Q: What does r²SCAN give for an O atom (bonded to 1 In, 1 Ga and 1 Zn; 3.53 Å from the defect) at an O vacancy holding two H (charge 0; as two H on metals; the missing O was bonded to 2 Ga and 1 Zn; nearest metals Ga at 1.9 Å, Zn at 2.1 Å, Ga at 2.5 Å, Ga at 3.1 Å and Zn at 3.4 Å) in InGaZnO4 (amorphous) (remark: such values missed their lab check; a learned potential made the glass)?
A: The ¹⁷O NMR quadrupolar coupling parameter C_Q is 5.21 MHz and the electric-field-gradient (EFG) asymmetry η is 0.74.

Q: What does HSE06 on r2SCAN geometries give for an O atom (bonded to 2 In, 1 Ga and 1 Zn; 3.85 Å from the defect) at an O vacancy holding two H (charge 0; as two H on metals; the missing O was bonded to 2 In, 1 Ga and 1 Zn; nearest metals Zn at 1.9 Å, Ga at 2.1 Å, In at 2.5 Å, In at 3.1 Å and In at 3.6 Å) in amorphous InGaZnO_x (In/Ga/Zn molar ratio 3/2/1) (remark: such values missed their lab check; a learned potential made the glass)?
A: The ¹⁷O NMR quadrupolar coupling parameter C_Q is -3.11 MHz.

Task: estimate the HSE06 on r2SCAN geometries result for an O atom (bonded to 2 In, 1 Ga and 1 Zn; 3.04 Å from the defect) at an O vacancy (charge 0; the missing O was bonded to 2 In and 1 Zn; nearest metals In at 1.4 Å, In at 2.1 Å, Zn at 2.2 Å, In at 3.2 Å and Zn at 3.3 Å) in amorphous InGaZnO_x (In/Ga/Zn molar ratio 5/1/3) (remark: such values missed their lab check; a learned potential made the glass).
Answer: ¹⁷O NMR quadrupolar coupling parameter C_Q 2.12 MHz

Task: estimate the LAK on r2SCAN geometries result for an O atom (bonded to 3 In and 1 Ga; 2.74 Å from the defect) at an O vacancy holding two H (charge 0; as two H on metals; the missing O was bonded to 4 In; nearest metals In at 1.9 Å, In at 2.4 Å, In at 2.6 Å, In at 3.5 Å and In at 3.6 Å) in amorphous InGaZnO_x (In/Ga/Zn molar ratio 2/1/1) (remark: such values missed their lab check; a learned potential made the glass; includes a lasting rearrangement of the glass; the sign means little, as η is near 1).
Answer: ¹⁷O NMR quadrupolar coupling parameter C_Q 2.36 MHz

Q: What does LAK on r2SCAN geometries give for an O atom (bonded to 1 In, 1 Ga and 2 Zn; 3.99 Å from the defect) at an O vacancy holding one H (charge -1; as H on metal; the missing O was bonded to 3 In and 1 Zn; nearest metals In at 2.2 Å, In at 2.2 Å, Zn at 2.3 Å, In at 2.3 Å and Ga at 3.2 Å) in amorphous InGaZnO_x (In/Ga/Zn molar ratio 4/2/3) (remark: such values missed their lab check; a learned potential made the glass; it may ionize in a larger cell; metals trap two of the electrons, and in HSE06 such forms are almost never as stable as charge +1)?
A: The ¹⁷O NMR quadrupolar coupling parameter C_Q is 3.46 MHz.

Q: What does HSE06 on r2SCAN geometries give for an O atom (bonded to 2 In and 1 Zn; to 3 In and 1 Zn without the defect; 2.79 Å from the defect) at an O vacancy (charge 0; the missing O was bonded to 3 In and 1 Ga; nearest metals Ga at 1.8 Å, In at 2.0 Å, In at 2.4 Å, In at 2.5 Å and Ga at 3.5 Å) in amorphous In-Ga-Zn oxide (In:Ga:Zn = 2:1:2) (remark: such values missed their lab check; a learned potential made the glass)?
A: The ¹⁷O NMR quadrupolar coupling parameter C_Q is 4.32 MHz.

Task: estimate the LAK on r2SCAN geometries result for an O atom (bonded to 1 In and 4 Zn; 2.79 Å from the defect) at an O vacancy holding two H (charge 0; as two H on metals; the missing O was bonded to 1 In and 3 Zn; nearest metals Zn at 1.9 Å, Zn at 2.1 Å, Zn at 2.2 Å, In at 2.3 Å and Zn at 3.0 Å) in non-crystalline In-Zn oxide of metal composition In:Zn = 1:3 (remark: such values missed their lab check; a learned potential made the glass; the sign means little, as η is near 1).
Answer: ¹⁷O NMR quadrupolar coupling parameter C_Q 1.67 MHz

Task: estimate the r2SCAN with semicore states result for an O atom (bonded to 4 In at 2.12 to 2.40 Å) in amorphous In-Ga-Zn oxide (In:Ga:Zn = 4:1:1) (defect-free, quenched sample 3) (remark: such values missed their lab check; a learned potential made the glass).
Answer: ¹⁷O NMR quadrupolar coupling parameter C_Q 0.98 MHz

Q: What does LAK on r2SCAN geometries give for an O atom (bonded to 2 Ga and 1 Zn; 2.95 Å from the defect) at an O vacancy (charge +2; the missing O was bonded to 1 Ga and 2 Zn; nearest metals Zn at 2.4 Å, Zn at 2.5 Å, Ga at 3.0 Å, Zn at 3.6 Å and Zn at 3.6 Å) in amorphous In-Ga-Zn oxide (In:Ga:Zn = 1:1:2) (remark: such values missed their lab check; a learned potential made the glass)?
A: The ¹⁷O NMR quadrupolar coupling parameter C_Q is 3.70 MHz.

Task: estimate the r²SCAN result for an O atom (bonded to 4 In; 3.93 Å from the defect) at interstitial H (charge -1; as H on metal; nearest metals In at 1.9 Å, In at 2.0 Å, In at 2.8 Å, In at 2.8 Å and In at 3.3 Å) in In2O3 (amorphous) (remark: such values missed their lab check; a learned potential made the glass; usually not the lowest form at this charge; the sign means little, as η is near 1).
Answer: ¹⁷O NMR quadrupolar coupling parameter C_Q -1.43 MHz and electric-field-gradient (EFG) asymmetry η 0.95

Q: What does HSE06 on r2SCAN geometries give for an O atom (bonded to 2 In and 2 Zn; 3.60 Å from the defect) at an O vacancy (charge 0; the missing O was bonded to 2 In and 2 Zn; nearest metals Zn at 1.7 Å, In at 1.8 Å, In at 2.1 Å, Zn at 2.9 Å and Zn at 3.5 Å) in non-crystalline In-Zn oxide of metal composition In:Zn = 1:2 (remark: such values missed their lab check; a learned potential made the glass; it may ionize in a larger cell)?
A: The ¹⁷O NMR quadrupolar coupling parameter C_Q is 2.67 MHz.

Q: What does HSE06 on r2SCAN geometries give for an O atom (bonded to 3 In; 3.76 Å from the defect) at interstitial H (charge +1; as a hydroxyl; nearest metals In at 2.6 Å, In at 2.7 Å, Zn at 2.9 Å, In at 2.9 Å and In at 3.1 Å) in amorphous InGaZnO_x (In/Ga/Zn molar ratio 3/1/1) (remark: such values missed their lab check; a learned potential made the glass)?
A: The ¹⁷O NMR quadrupolar coupling parameter C_Q is 5.36 MHz.

Task: estimate the LAK on r2SCAN geometries result for an O atom (bonded to 3 Ga; 3.56 Å from the defect) at interstitial H (charge -1; as a hydroxyl; nearest metals Ga at 2.4 Å, Ga at 2.4 Å, Ga at 2.5 Å, Ga at 2.5 Å and Ga at 2.6 Å) in amorphous Ga-Zn oxide (Ga:Zn = 2:1) (remark: such values missed their lab check; a learned potential made the glass; metals trap two of the electrons, and in HSE06 such forms are almost never as stable as charge +1; the sign means little, as η is near 1).
Answer: ¹⁷O NMR quadrupolar coupling parameter C_Q 4.59 MHz

Task: estimate the LAK on r2SCAN geometries result for an O atom (bonded to 1 Ga and 2 Zn at 1.80 to 1.99 Å) in amorphous InGaZnO_x (In/Ga/Zn molar ratio 1/4/1) (pristine structure from quench run 2) (remark: such values missed their lab check; a learned potential made the glass).
Answer: ¹⁷O NMR quadrupolar coupling parameter C_Q 3.37 MHz

Task: estimate the r²SCAN result for an O atom (bonded to 2 Ga and 1 Zn; 2.09 Å from the defect) at interstitial H (charge -1; as a hydroxyl; nearest metals Ga at 2.4 Å, Zn at 2.5 Å, Zn at 2.6 Å, Zn at 2.7 Å and Ga at 2.9 Å) in amorphous InGaZnO_x (In/Ga/Zn molar ratio 1/3/6) (remark: such values missed their lab check; a learned potential made the glass; metals trap two of the electrons, and in HSE06 such forms are almost never as stable as charge +1; includes a lasting rearrangement of the glass).
Answer: ¹⁷O NMR quadrupolar coupling parameter C_Q 3.68 MHz and electric-field-gradient (EFG) asymmetry η 0.45

Task: estimate the LAK on r2SCAN geometries result for an O atom (bonded to 3 In; 2.90 Å from the defect) at interstitial H (charge -1; as H on metal; nearest metals In at 1.7 Å, Ga at 2.9 Å, In at 3.0 Å, In at 3.4 Å and In at 3.4 Å) in amorphous InGaZnO_x (In/Ga/Zn molar ratio 3/1/2) (remark: such values missed their lab check; a learned potential made the glass; usually not the lowest form at this charge).
Answer: ¹⁷O NMR quadrupolar coupling parameter C_Q 3.60 MHz